Simulation summary

compound & space group & functional & volume [A^3/atom] \\
\hline
Ti6VSiC4 & P-6m2 & PBEsol & 11.9 \\